{"formula": "tetragonal Os2TiAl", "sg": "P4/mmm, No. 123", "xc": "r2SCAN meta-GGA", "calculated band gap [eV]": 0.00}
{"formula": "Hf3Ni3Bi3Sb", "sg": "R3c", "xc": "HSE06 hybrid DFT", "calculated band gap [eV]": 0.79}
{"formula": "monoclinic CaPrMgFeO6", "sg": "P21, No. 4", "xc": "r2SCAN meta-GGA", "remark": "4f levels left out", "calculated band gap [eV]": 1.45}
{"formula": "cubic Cs3WO3N", "sg": "P213, No. 198", "xc": "HSE06 hybrid DFT", "calculated band gap [eV]": 4.43}
{"formula": "cubic ZnS", "xc": "DD-RSH-CAM with spin-orbit coupling", "calculated band gap [eV]": 3.95, "measured": "band gap = 3.68 eV (zincblende, 300 K)"}
{"formula": "cubic Ge7Si", "sg": "P-43m, No. 215", "xc": "r²SCANh", "calculated band gap [eV]": 0.92}
{"formula": "orthorhombic TlCu3S2", "sg": "Pbcn, No. 60", "xc": "HSE06 hybrid DFT", "calculated band gap [eV]": 0.90}
{"formula": "orthorhombic OsGaAl", "sg": "Fdd2, No. 43", "xc": "HSEsol", "calculated band gap [eV]": 1.23}
{"formula": "orthorhombic Na2S3", "sg": "Cmcm, No. 63", "xc": "DD-r²SCANH", "calculated band gap [eV]": 2.61}
{"formula": "monoclinic LaNdRhIrO6", "sg": "Cm, No. 8", "xc": "HSE06 hybrid DFT", "remark": "4f levels left out", "calculated band gap [eV]": 1.86}
{"formula": "rhombohedral MgZnSe2", "sg": "R3m, No. 160", "xc": "HSE06 hybrid DFT", "calculated band gap [eV]": 2.77}
{"formula": "monoclinic BaPbV2O7", "sg": "P21/c, No. 14", "case": "start: r²SCAN", "xc": "GW (G₀W₀@r²SCAN)", "calculated band gap [eV]": 5.07}
{"formula": "rhombohedral CaTiO3", "sg": "R-3, No. 148", "xc": "r²SCAN+U", "calculated band gap [eV]": 4.26, "measured": "CaTiO3 (Pnma): band gap = 3.5 eV (powder)"}
{"formula": "orthorhombic Be2Si5N8", "sg": "Pmn21, No. 31", "xc": "HSE06 hybrid DFT", "calculated band gap [eV]": 5.93}
{"formula": "tetragonal CaSnTeSe", "sg": "P4/nmm, No. 129", "xc": "r²SCAN+rVV10", "calculated band gap [eV]": 0.56}
{"formula": "tetragonal MgHgSi2As4", "sg": "I-4, No. 82", "xc": "G0W0 with spin-orbit coupling", "calculated band gap [eV]": 1.53}